Calculated properties

1. Ti3O3N2 (space group Cm), F on O's site, site 2a at 0.91 0 0.56, in equilibrium with the phases into which the crystal would decompose: r2SCAN with HSE06 band edges ΔHf (EF = E_VBM + Eg/2) -0.55 eV
2. wurtzite MgSe (space group P6_3mc), Ce dopant on a Mg site, in the growth that favours it most: r2SCAN+rVV10 with HSE06 band edges (remark: further charges may be stable) ΔHf (EF = E_VBM + Eg/2) 0.65 eV
3. Al1 Ga1 Te3 (space group Cc), N dopant on a Te site, site 4a at 0.36 0.42 0.62, in the growth that favours it most: r2SCAN+rVV10 with HSE06 band edges ΔHf (EF = E_VBM + Eg/2) 2.18 eV
4. Ge1 N6 Sr7 (space group Pbcn), Li dopant on a Sr site, site 8d at 0.04 0.24 0.52, in equilibrium with the phases into which the crystal would decompose: r2SCAN with HSE06 band edges (remark: further charges may be stable) ΔHf (EF = E_VBM + Eg/2) 1.36 eV